SrCaSn (Pnma) was studied in r2SCAN + SOC, where its valence-band spin-splitting energy equals 0.00 meV, its valence-band spin-splitting coefficient α equals 0.00 eV Å, its SOC-induced conduction-band spin splitting equals 0.00 meV and its linear spin-splitting coefficient of the conduction band equals 0.00 eV Å.